Within r2SCAN, with HSE06's ε∞, Ca2Ru2O7 (Ima2) is found to have a static dielectric constant of 36.6.
WTaKO6 (P3) was studied in r2SCANh, where its static dielectric constant equals 11.8.
Nb4TiZr3O12N4 (P1) was studied in HSE06, where its static dielectric constant equals 27.5.
Bi4As4O11S (P1) was studied in r2SCAN+D4, where its static dielectric constant equals 18.5.
YLuRbSbO6 (C2) was studied in r2SCAN0, where its static dielectric constant equals 10.6.
Within r2SCAN, sodium iodate (R3c) is found to have a static dielectric constant of 7.2.
Gd4W4SiO20 (I41/a) was studied in r2SCAN, with HSE06's ε∞, where its static dielectric constant equals 14.7.
Within HSEsol, ZrYBaN3 (C2/c) is found to have a static dielectric constant of 32.4.
Mg2LiBTe4 (I-42m) was studied in B3LYP, where its static dielectric constant equals 8.0.
Within r2SCAN, BeMg4Si10O25 (P2/c) is found to have a static dielectric constant of 5.7.
NbBa3O6 (P1) was studied in r2SCAN, with HSE06's ε∞, where its static dielectric constant equals 21.6.
Within r2SCAN, Sc6Si10O29 (P-1) is found to have a static dielectric constant of 9.2.
Nb2MgO4 (Pnnm) was studied in HSE06, where its static dielectric constant equals 11.6.
Within r2SCANh, Hf3RbCs2Ge3SbO16 (Cmc2_1) is found to have a static dielectric constant of 8.1.
BAsO3 (P2_12_12_1) was studied in r2SCAN, where its static dielectric constant equals 5.0.
Re3Si4Te3 (Im-3m) was studied in HSEsol, where its static dielectric constant equals 29.7.
Within r2SCANh, InTaO3 (R-3) is found to have a static dielectric constant of 22.3.
MgScCN3 (R3m) was studied in r2SCAN, where its static dielectric constant equals 14.7.
Ruddlesden-Popper MnSr2O4 was studied in PBEsol+U, where its static dielectric constant equals 22.2.
BaTaNbO6 (P-3) was studied in r2SCANh, where its static dielectric constant equals 15.9.
sodium bismuth sulfide (C2/c) was studied in r2SCAN, where its static dielectric constant equals 38.7.
NaFePO4 (P21/c) was studied in r2SCAN+U, with HSE06's ε∞, where its static dielectric constant equals 6.3.
Sr2Ga2O5 (Pbca) was studied in r2SCAN, where its static dielectric constant equals 11.2.
orthorhombic yttrium orthoferrite was studied in r2SCAN+U, with HSE06's ε∞, where its static dielectric constant equals 24.2.
Within r2SCAN, with HSE06's ε∞, Ti3Ru2O11 (C2/c) is found to have a static dielectric constant of 134.0.
Within r2SCAN, TlInSe2 (R-3m) is found to have a static dielectric constant of 39.8.
Within PBEsol+U, γ-trititanium pentoxide is found to have a static dielectric constant of 38.6.
Within HSE06, monoclinic barium carbonate is found to have a static dielectric constant of 7.9. In experiments on BaCO3 (phase not stated), the static permittivity is 8.53 (291 K, at 0.2 MHz).
Within r2SCANh, Au2AgNa3Se3 (C2/m) is found to have a static dielectric constant of 7.5.
Within HSE06, SbBO3 (Pc) is found to have a static dielectric constant of 11.0.
AlBa2SbTe5 (Pnma) was studied in r2SCAN+rVV10, where its static dielectric constant equals 13.6.
Within r2SCAN, LuRbF4 (P2_1/c) is found to have a static dielectric constant of 7.1.